First-principles data

one-shot HSE06 on r2SCAN+rVV10 orbitals and geometries predicts that a polar o-phase (Pca21) ZrO2 (110) film with 8 layers of metal ions and vacuum on both sides (polar along c, each face carrying 1 H2O per 37 Å² surface cell) (remark: not checked against measurements; sensitive to the arrangement of H; the k-mesh can miss a band edge) has an energy from the valence band maximum to the vacuum level (average of both surfaces) of 7.05 eV, a mean of the top- and bottom-surface EAs of 1.47 eV and a calculated energy gap (counting any surface states) of 5.59 eV. one-shot HSE06 on r2SCAN+rVV10 orbitals and geometries predicts that a free-standing (111) film of 5 cation layers cut from polar orthorhombic (Pca21) HfO2 (polar axis c, at -3% biaxial strain, with 1 × (OH⁻ added on the positive face and H⁺ added on the negative face) per 42 Å² cell) (remark: not checked against measurements; sensitive to the arrangement of H; the k-mesh can miss a band edge) has an IP of the P+ surface of 7.32 eV, an ionization energy (IE) at the face with negative polarization charge of 7.28 eV, an E_vac − E_CBM at the positive polar face of 1.42 eV, an E_vac − E_CBM at the negative polar face of 1.38 eV and a calculated energy gap (counting any surface states) of 5.90 eV. one-shot HSE06 on r2SCAN+rVV10 orbitals and geometries gives an unsupported 6-cation-layer Hf0.5Zr0.5O2 (001) slab cleaved from the tetragonal P42/nmc phase (1×2 periodicity, adsorbate-free, plane-by-plane Hf/Zr alternation, hkl relative to a 3.6 × 3.6 × 5.2 Å cell) (remark: not checked against measurements; it may have no barrier to the lower form; only metastable; the k-mesh can miss a band edge) an energy from the valence band maximum to the vacuum level (average of both surfaces) of 8.39 eV, a mean of the top- and bottom-surface EAs of 3.08 eV and a calculated energy gap (counting any surface states) of 5.31 eV.